Calculated properties

* orthorhombic ZnSnCd<sub>2</sub>O<sub>4</sub> (Amm2): GGA-PBEsol (remark: doubtful: the gap is so narrow that the bands may be inverted) hole effective mass (harmonic mean over directions) 0.552 mₑ
* orthorhombic Rh<sub>3</sub>Co (Cmmm): vdW-DF-C09 (remark: doubtful: it includes the strain energy of another functional's geometry) ΔH<sub>f</sub> 0.27 eV per atom